First-principles data

We ran DFT-r2SCAN on the P_Ca defect in cubic calcium difluoride (remark: this charge state isn't settled) and found that its distance from the P atom to its nearest neighbour, Ca (charge -4) is 2.65 Å, its displacement of the P atom from the lattice site (charge -4) is 1.35 Å, its distance from the P atom to its nearest neighbour, Ca (charge -5) is 2.82 Å and its displacement of the P atom from the lattice site (charge -5) is 1.32 Å.